Calculated properties

At the r²SCAN level, RbTl$_{2}$NbSe$_{4}$ (rubidium thallium niobium selenide) [I$\bar{4}$2m] shows an atomic volume of 33 Å³ per atom.
At the r²SCAN level, TiSi$_{2}$C$_{3}$ [P6$_{3}$mc] (+3% uniaxial deformation along [0001]) shows an energy relative to the unstrained structure of 12.49 meV/atom and a uniaxial tensile stress (negative in compression) of 11.85 GPa.
According to TASK, FeInF6 [R-3] (remark: not the ground state) has a computed band gap of 3.5 eV.
At the GGA-PBEsol level, ordered Ba$_{0.5}$Ca$_{0.5}$WO$_{4}$ [I$\bar{4}$] shows an atomic volume of 15 Å³ per atom.